wurtzite gallium mononitride (P6$_3$mc, hexagonal), Cd–Ca complex ($\mathrm{Cd_{Ga}}$–$\mathrm{Ca_{Ga}}$), charge +1, spin 3/2, about C1 symmetry, nucleus: Ga with 4 N at 1.92 to 1.96 Å, 1.96 Å from the atom with the most spin, the lower in isotropic coupling's size of 2 such | PBEsol on HSE06 geometries (remark: a state with opposed spins is lower; the ground state is unsure; the isotropic part lacks core polarization) | isotropic hyperfine parameter a(⁶⁹Ga) -17.4 MHz | b(⁶⁹Ga) (axial hf term, A∥ = a + 2b) 0.59 MHz